Simulation summary

r2SCAN+rVV10//rev-vdW-DF2 predicts that the reaction SiI2CH3* → CH3* + SiI2* on Si-terminated TaSi2(10-12) (remark: not checked against measurements) has a surface reaction energy ΔE, each adsorbate in its own cell of 0.02 eV.
rev-vdW-DF2//r2SCAN+rVV10 gives the reaction Mo(MeCp)(CO)2(NO) → Mo(MeCp)(CO)(NO)* + CO (Mo(MeCp)(CO)2(NO) = dicarbonyl(methylcyclopentadienyl)(nitrosyl)molybdenum) on amorphous Al2O3 surface with an OH density of 7.2 nm⁻² (A = 1.11 nm² per cell) (remark: not checked against measurements; one patch of a glass that a learned potential made; the slab has a lower form) an adsorbed-product state energy with respect to the isolated reactants of -0.03 eV, a reaction energy including product desorption, relative to the separated reactants of 0.15 eV and a desorption energy E_des of the gas-phase product of 0.19 eV.
optB88-vdW//r2SCAN+rVV10 gives the reaction O-H* + HfCp2Cl2 → O-Hf(C5H5)Cl2* + CpH (HfCp2Cl2 = dichlorobis(cyclopentadienyl)hafnium) at a full inhibitor layer of (dimethylamino)trimethylsilane (bound by SiMe3(NMe2) + H* → SiC3H9* + C2H7N; 2.8 per nm²) on amorphous SiO2 surface with an OH density of 4.1 nm⁻² (A = 1.45 nm² per cell) (remark: not checked against measurements; one patch of a glass that a learned potential made; the slab has a lower form) a reaction energy including product desorption, relative to the separated reactants of 0.56 eV.
RPBE//rev-vdW-DF2 gives on Mo(110), the step Mo(cyclo-CCHCHCHCH)(a) → Mo(a) + cyclo-CCHCHCHCH(a) (remark: this method puts whole depositions too far uphill) a surface reaction energy ΔE, each adsorbate in its own cell of -0.12 eV.
HSE06-D3(BJ)//r2SCAN+rVV10 gives the reaction O-H* + Ru(C6H6)(chd) → O-Ru(chd)(C6H6·H)* (Ru(C6H6)(chd) = (benzene)(1,3-cyclohexadiene)ruthenium) on amorphous MoO3 with 4.1 OH per nm² (a model of molybdenum's native oxide) (1.46 nm² cell) (remark: not checked against measurements; one patch of a glass that a learned potential made) an adsorbed-product state energy with respect to the isolated reactants of -1.25 eV.
RPBE//r2SCAN+rVV10 gives the reaction HfCp2Cl2 → Hf(C5H5)Cl2* + C5H5* (HfCp2Cl2 = dichlorobis(cyclopentadienyl)hafnium) on Cu(111) (clean surface) (A = 0.88 nm² per cell) (remark: not checked against measurements) an adsorbed-product state energy with respect to the isolated reactants of 1.82 eV.
optB88-vdW//r2SCAN+rVV10 gives the reaction Hf(NEtMe)4 → C12H31HfN4* + H* (by C-H scission; Hf(NEtMe)4 = tetrakis(ethylmethylamido)hafnium) at a full inhibitor layer of ethanol (bound by EtOH → C2H5O* + ½ H2; 5.7 per nm²) on Ru(0001) (clean surface) (A = 1.57 nm² per cell) (remark: not checked against measurements; a product has no bond to the surface, and might desorb; the inhibitors move aside, over an unknown barrier) an adsorbed-product state energy with respect to the isolated reactants of 0.51 eV.
RPBE//rev-vdW-DF2 gives SiHF2* ⟶ SiF2* + H* at the Ni-terminated (100) facet of δ-phase Ni2Si (lattice constants b < a < c) (remark: not checked against measurements) a surface reaction energy ΔE, each adsorbate in its own cell of 0.36 eV.
rev-vdW-DF2//r2SCAN+rVV10 predicts that the reaction Ru(chd)(CO)3 → C9H7O3Ru* + H* (by C-H scission, on the surface's metal atoms; Ru(chd)(CO)3 = tricarbonyl(1,3-cyclohexadiene)ruthenium) at a full inhibitor layer of butanal (bound by butanal → C4H7O* + ½ H2; 5.6 per nm²), less one molecule per cell, on clean TiN (100) facet (A = 1.78 nm² per cell) (remark: not checked against measurements; a product has no bond to the surface, and might desorb) has an adsorbed-product state energy with respect to the isolated reactants of 1.69 eV.
r2SCAN+rVV10//rev-vdW-DF2 predicts that the SiHI* ⟶ SiH* + I* dissociation on the mixed Ru/Si-terminated (110) facet of RuSi (CsCl type) (remark: not checked against measurements) has a surface reaction energy ΔE, each adsorbate in its own cell of -0.30 eV.
rev-vdW-DF2 predicts that SiH3SiH2SiH2* dissociation to SiH3SiH2* and SiH2* on the silicon-terminated hexagonal MoSi2(10-11) surface (remark: not checked against measurements; a bond is so stretched that an adsorbate may be little more than its pieces) has a surface reaction energy ΔE, each adsorbate in its own cell of -0.64 eV.
rev-vdW-DF2 predicts that the reaction NH2* → NH* + H* on Ir(111) precovered with 5.8 NH per nm² (1.03 nm² cell) (remark: not checked against measurements) has a surface reaction energy ΔE, each adsorbate in its own cell of -0.01 eV.
r2SCAN+rVV10//rev-vdW-DF2 predicts that the decomposition of surface-bound WO(OH) to surface-bound WO and OH on silicon-terminated tetragonal WSi2(112) (remark: this method puts whole depositions too far uphill) has a surface reaction energy ΔE, each adsorbate in its own cell of -0.20 eV.
optB88-vdW//rev-vdW-DF2 predicts that the reaction Al(CH3)F2* → AlF2* + CH3* on Al-terminated γ-TiAl(110) (remark: this method puts whole depositions too far uphill) has a surface reaction energy ΔE, each adsorbate in its own cell of 0.60 eV.
rev-vdW-DF2 predicts that dissociation of adsorbed CH3CHCH2 into CH3CCH2* and H* on Al-terminated θ-CuAl2(001) (remark: not checked against measurements) has a surface reaction energy ΔE, each adsorbate in its own cell of 0.14 eV.
optB88-vdW//rev-vdW-DF2 gives the reaction SiClN(CH3)2* → N(CH3)2* + SiCl* on Si-terminated PtSi(011) (axes b < a < c) (remark: not checked against measurements) a surface reaction energy ΔE, each adsorbate in its own cell of -0.03 eV.
PBE0-D3(BJ) on r2SCAN+rVV10 geometries gives the reaction Si-O + HCl → Si-Cl + H-O of one molecule with one Si-O bond in carbon-bridged OSG (SiCOH) with bridging CH2:O = 1:3 (model Si32C16O48H32) (attack at the Si of one SiO3C1 unit, 1.63 Å bond picked for low saddle-point energy, leaving O shared by 2 Si with a bridging angle of 130°) (remark: the same calculation in r2SCAN+rVV10 missed its lab check on reaction energies; the glass is a bond-switching model; the attacked bond doesn't fully break) an E(product) − E(empty glass) − E(free molecule) of 0.53 eV.
rev-vdW-DF2 predicts that the surface reaction Al(CH3)2Cl2(ads) + Ir(CO)3(ads) → Ir(CH3)(CO)3(ads) + Al(CH3)Cl2(ads) on Al/Ir-terminated IrAl(110) (remark: this method puts whole depositions too far uphill) has a surface reaction energy ΔE, each adsorbate in its own cell of -0.65 eV.
rev-vdW-DF2 gives the elementary step *SiH2I → *SiHI + *H on the Si/Ti-terminated (131) facet of TiSi2 (C54 structure, a < b < c) (remark: not checked against measurements) a surface reaction energy ΔE, each adsorbate in its own cell of -0.20 eV.
optB88-vdW//r2SCAN+rVV10 predicts that the reaction Mo(PhEt)* + H2 → MoH(PhEt·H)* on amorphous Si3N4 with 4.3 NH2 and 4.3 NH per nm², carrying the product of Mo(PhEt)2 → Mo(PhEt)* + PhEt (A = 1.16 nm² per cell) (remark: not checked against measurements; its edge-sharing tetrahedra may be unusually reactive; one patch of a glass that a learned potential made; other bonds change too; the path runs on past a lower product; the precursor's own reaction is doubtful; the reference surface relaxed to a lower form; the slab has a lower form) has an adsorbed-product state energy with respect to the isolated reactants of 0.53 eV.
RPBE//rev-vdW-DF2 predicts that the reaction Hf(NH3)Br4* → Hf(NH3)Br3* + Br* on Hf/N-terminated HfN(100) (remark: this method puts whole depositions too far uphill; the program warned about an electronic state) has a surface reaction energy ΔE, each adsorbate in its own cell of 0.33 eV.
optB88-vdW//rev-vdW-DF2 gives CH3C(CH)O(ads) → CH3CO(ads) + CH(ads) on W(110) (remark: not checked against measurements) a surface reaction energy ΔE, each adsorbate in its own cell of -0.81 eV.
r2SCAN on r2SCAN+rVV10 geometries gives the reaction Si-N + H2 → Si-H + H-N of one molecule with one Si-N bond in amorphous SiOCN with 11% H (modelled as Si40O40N18C10H14) (at one 1.74 Å bond picked for a low transition state, with the attacked Si bonded to 1 O, 1 N and 2 C, and the leaving N to 1 H and 2 Si at angles of 113° and 121° to the bond) (remark: the same calculation in r2SCAN+rVV10 missed its lab check on reaction energies; the glass is a bond-switching model) an E(product) − E(empty glass) − E(free molecule) of 0.85 eV.
r2SCAN+rVV10 gives the etch step *PtF + *F → PtF2(g) (the Pt is an adatom, and takes F from the terrace) on Pt(111) + 0.9 F nm⁻² (terrace) (surface area of 1.07 nm² per cell) (remark: not checked against measurements; its electronic state is in doubt) a reaction energy to the adsorbed product in its most stable configuration found of -0.13 eV.
rev-vdW-DF2//r2SCAN+rVV10 gives the reaction N-H* + Mo(MeCp)(CO)2(NO) → N-Mo(CO)2(NO)* + MeCpH (Mo(MeCp)(CO)2(NO) = dicarbonyl(methylcyclopentadienyl)(nitrosyl)molybdenum) on AlN(0001) with 3/4 ML NH2 and 1/4 ML NH3 on the top-layer Al atoms (A = 1.00 nm² per cell) (remark: not checked against measurements; the gaseous product is hardly bound there; the polar slab has an unscreened field) an adsorbed-product state energy with respect to the isolated reactants of 2.15 eV.
RPBE//rev-vdW-DF2 gives the reaction Sc(Me-amd)* + H* → Sc* + HMe-amd* on Al/Sc-terminated Al3Sc(111) (HMe-amd: N,N'-dimethylacetamidine, Me-amd: N,N'-dimethylacetamidinate) (remark: this method puts whole depositions too far uphill) a surface reaction energy ΔE, each adsorbate in its own cell of 2.10 eV.
optB88-vdW//r2SCAN+rVV10 gives the reaction Hf(NMe2)4 → Hf(NMe2)3* + NMe2* (Hf(NMe2)4 = tetrakis(dimethylamido)hafnium) on bare NiAl(110) (0.92 nm² cell) (remark: not checked against measurements) an adsorbed-product state energy with respect to the isolated reactants of -1.56 eV.
r2SCAN+rVV10//rev-vdW-DF2 predicts that the reaction SiBr4* → SiBr3* + Br* on Si-terminated ZrSi2(021) (axes c < a < b) (remark: not checked against measurements) has a surface reaction energy ΔE, each adsorbate in its own cell of -2.01 eV.
r2SCAN+rVV10//rev-vdW-DF2 gives the reaction tmeda* → CH3N(CH2)CH2CH2N(CH3)CH3* + H* on Si-terminated CoSi2(111) (tmeda: tetramethylethylenediamine) (remark: not checked against measurements) a surface reaction energy ΔE, each adsorbate in its own cell of 0.09 eV.
ωB97M-V//r2SCAN+rVV10 gives the reaction HfCp(OMe)3 → Hf(C5H5)(OMe)2* + OMe* (HfCp(OMe)3 = (cyclopentadienyl)trimethoxohafnium) on amorphous Ta2O5 surface with an OH density of 4.7 nm⁻² (A = 1.27 nm² per cell) (remark: not checked against measurements; one patch of a glass that a learned potential made; the slab has a lower form) an energy of the adsorbed products relative to the separated reactants, with surface annealing of -2.37 eV.
rev-vdW-DF2 on r2SCAN+rVV10 geometries predicts that the reaction Si-O + HCl → Si-Cl + H-O of one molecule with one Si-O bond in SiO2 (amorphous, Si:OH = 6:1, model formula Si36O75H6) (one typical bond, r = 1.6 Å, θ(Si–O–Si) = 150°, nearest neighbors of attacked Si: 4 O, of leaving O: 2 Si) (remark: the same calculation in r2SCAN+rVV10 missed its lab check on reaction energies; the glass is a bond-switching model) has an E(product) − E(empty glass) − E(free molecule) of 0.46 eV.
RPBE//rev-vdW-DF2 predicts that breakup of surface-bound H2 into 2 adsorbed H on NiSi2(111) terminated by Si (remark: not checked against measurements) has a surface reaction energy ΔE, each adsorbate in its own cell of -0.45 eV.